DFT results

TiAlO3 (space group Pnma)
functional: MACE-MPA-0 (machine-learned potential)
lowest zone-centre optic mode frequency (negative when imaginary): 63.90 cm-1